crystal	system	method	remark	E_vac − E_CBM [eV]
Sb2Se2Te	sheet	DFT (PBEsol)	doubtful	4.71
AsSbSeTe2	sheet	DFT (PBE)	doubtful	4.34
MgCdCl4	2D form, +2% in-plane uniaxial strain perpendicular to the shortest lattice vector	DFT (PBEsol)	-	3.66
Al2SeS	sheet, on the lattice of Ga2SeS	HSE06@PBE	doubtful	3.52
CuTe2Br	2D form, same cell size and shape as CuTe2Cl	LAK	-	3.98
InSbSeTe2	sheet, +6% biaxial strain in its plane	revPBE	doubtful	5.23
HfSSe	2D form	DFT (r2SCAN)	doubtful	5.00
W2MoSe6	2D form, same cell size and shape as W2MoS6	SCAN	-	3.63
zirconium molybdate (ZrMo2O8)	2D form	DFT (r2SCAN)	-	5.52
In2Ga4Se3S3	2D form, uniaxially strained by +6% along a shortest lattice vector	DFT (PBEsol)	doubtful	4.46
GeS	sheet, -1.2% biaxial strain in its plane	PBE0@PBE	-	2.83
In3GaSe3S	2D form, under an in-plane biaxial strain of +0.75%	DFT (PBEsol)	-	4.47
Hf2Sn2TeS3Se4	2D form	DFT (PBEsol)	-	5.78
SnSb2Te4	2D form, in-plane uniaxial ε = +6%, ⊥ shortest lattice translation, other dimensions kept constant	DFT (PBEsol)	-	4.83
WMoSe4	2D form	DFT (PBE)	-	3.61
Ge4NH4Cl	2D form	DFT (LDA)	doubtful	3.54
germanium phosphide (GeP)	2D form	DFT (LDA)	-	4.21
palladium diselenide (PdSe2)	2D form	DFT (r2SCAN)	-	4.04
MnBi2Te4	2D form	hybrid DFT (HSE06)	-	3.93
MoWS4	2D form	HSE06@PBE	-	3.55
InGaSSe	2D form	DFT (LDA)	doubtful	4.51
SnPbSeTe	sheet	DFT (r2SCAN)	doubtful	3.42
cobalt(II) chloride (CoCl2)	2D form	DFT (PBE)	-	5.89
SnAsSe	2D form, same cell size and shape as GeAsSe	PBE+D3(BJ)	-	3.63